Computed values

* hexagonal MoRhNi (P63/mmc): DFT-PBEsol net magnetic moment 0.20 μB per atom